| crystal | symmetry | method | K0 [GPa] |
|---|---|---|---|
| HfAgGe2 | P4/nmm, tetragonal | PBEsol | 125 |